{"compound": "GaN (gallium(III) nitride)", "system": "potassium-on-gallium substitution (K(Ga)), charge -1, spin 1/2, about Cs symmetry, nucleus: Ga with 4 N at 1.93 to 1.96 Å, 1.96 Å from the atom with the most spin", "method": "DD-PBE0 on HSE06 geometries", "quadrupole coupling eQVzz/h of ⁶⁹Ga [MHz]": 20.5, "net spin on the atom (in its Voronoi cell) [electrons]": -0.003}
{"compound": "baddeleyite-type hafnium dioxide", "system": "nitrogen-strontium pair (N(O)–Sr(Hf)), charge +2, spin 1/2, on the O site with 3 Hf at a mean 2.08 Å, about C1 symmetry, nucleus: O with 1 N at 1.34 Å, 2 Hf at 2.14 to 2.36 Å and 1 Sr at 2.37 Å, 1.34 Å from the atom with the most spin", "method": "HSE06", "isotropic ¹⁷O hyperfine coupling a [MHz]": -14.6, "axial ¹⁷O hyperfine coupling b (A∥ = a + 2b) [MHz]": -25.6, "quadrupole coupling eQVzz/h of ¹⁷O [MHz]": -11.9, "field-gradient asymmetry η": 0.43, "net spin on the atom (in its Voronoi cell) [electrons]": 0.138, "net s spin on the atom (in its PAW sphere) [electrons]": 0.002}
{"compound": "aqueous F⁻-assisted H2O2 oxidation of the Ge-H bond of Ge(SiH3)3-H, a cluster model for SiGe", "system": "one-step oxidation mechanism, with 3 additional explicit waters, etchant as a preformed complex at 1 M", "method": "ωB97M-V/C-PCM//B3LYP-D4", "remark": "this method missed its lab check; B3LYP-D4 and ωB97M-V disagree, so the saddle may be misplaced; probably too high, as this functional overestimates saddles with a long O-O bond; ωB97M-V's barriers for Ge and SiGe are far above those from measured etch rates", "Gibbs energy barrier at 25 °C (largest rise from the reactants or any minimum reached first) [kJ/mol]": 163.2, "log10 of the Eyring rate per bond in s⁻¹ (25 °C, 1 mol/L of preassociated etchant)": -15.8}
{"compound": "amorphous In-Ga-O with In:Ga = 1:2", "system": "O atom (bonded to 1 In and 3 Ga; to 1 In and 2 Ga without the defect; 3.81 Å from the defect) at an O vacancy holding one H (charge +1; as H on metal; the missing O was bonded to 1 In and 2 Ga; nearest metals Ga at 1.9 Å, In at 2.2 Å, Ga at 2.3 Å, Ga at 3.1 Å and Ga at 3.7 Å)", "method": "r²SCAN", "remark": "not checked against measurements; a learned potential made the glass; without the cell's charged background, about 0.2 eV higher per unit of positive charge; with the core hole its sign may differ", "initial-state O 1s binding-energy shift (relative to its element's mean in the defect-free film) [eV]": 0.42, "initial-state O 1s binding-energy shift (relative to the same atom without the defect) [eV]": 0.36}